Calculated properties

Compound  Space group  Case  Method  Remark  Result  observed
orthorhombic Ti2CaBaO6  Imm2  -1% (100) biaxial strain  DFT-PBEsol  -  lattice constant a 5.550 Å; lattice constant b 7.724 Å; lattice constant c 5.592 Å; density 5.114 g/cm³; mean distance to the nearest neighbour 2.040 Å; shortest distance from O to its first shell of neighbours 1.904 Å  -
monoclinic Al16Hf3Sr3  C2/m  -  DFT-PBE  -  lattice constant a 27.86 Å; lattice constant b 4.491 Å; lattice constant c 7.309 Å; density 4.488 g/cm³; mean distance to the nearest neighbour 2.733 Å; β of the conventional cell 95.60 °  -
Li4RuIrO6  C2  +2.4% biaxial strain in the (010) plane  DFT-PBE  -  lattice constant a 5.237 Å; lattice constant b 8.718 Å; lattice constant c 5.304 Å; density 6.057 g/cm³; mean distance to the nearest neighbour 2.059 Å; shortest distance from O to its first shell of neighbours 2.018 Å  -
orthorhombic AlIn2As2Sb  Imm2  -1% strain applied along the [001] axis  DFT (LDA)  -  lattice constant a 4.288 Å; lattice constant b 4.314 Å; lattice constant c 17.95 Å; density 5.285 g/cm³; mean distance to the nearest neighbour 2.577 Å; shortest distance from As to its first shell of neighbours 2.497 Å  -
orthorhombic Al3InAg2  Fmm2  -  DFT-PBEsol  doubtful  lattice constant a 5.411 Å; lattice constant c 8.830 Å  -
rhombohedral Ti2O3  R-3m  under 1.5 GPa  DFT-PBE  -  lattice constant a 6.244 Å; lattice constant c 9.694 Å; density 2.188 g/cm³; mean distance to the nearest neighbour 1.816 Å; shortest distance from Ti to its first shell of neighbours 1.816 Å; longest distance from Ti to its first shell of neighbours 1.816 Å  Ti2O3 (corundum, R-3c) at ambient pressure: density = 4486 kg/m³ (calculated density)
trigonal AlGaNAs  P3m1  +2.4% strain applied along the [11-20] axis  DFT-PBEsol  -  lattice constant a 3.517 Å; lattice constant c 5.961 Å; density 4.750 g/cm³; mean distance to the nearest neighbour 2.079 Å; shortest distance from Ga to its first shell of neighbours 1.968 Å; longest distance from Ga to its first shell of neighbours 1.968 Å  -
Al3PAs2  Imm2  at 3 GPa  DFT-PBE  -  lattice constant a 3.954 Å; lattice constant b 11.85 Å; lattice constant c 5.583 Å; density 3.323 g/cm³; mean distance to the nearest neighbour 2.391 Å; shortest distance from P to its first shell of neighbours 2.362 Å  -